Simulation summary

We ran a mean-field microkinetic model on r2SCAN+rVV10//rev-vdW-DF2 (worse than guessing on published processes) on NbI5/SiH4/H2 thermal ALD of NbSi2 (dosed in that order) on Si-terminated NbSi2(10-12) (doses: 10 Pa for 2 s then 100 Pa for 10 s then 100 Pa for 10 s, with 5 s purges) (remark: this model missed its lab check; saturation is unsure, as dense layers rebuild the surface; self-limited growth, off the film's composition; the outcome rests on a by-product's vapour pressure, which is very unsure) and found that its net areal density of Nb atoms added per cycle at 100 °C is 0.63 atoms/nm² and its net areal density of Si atoms added per cycle at 100 °C is 0.38 atoms/nm².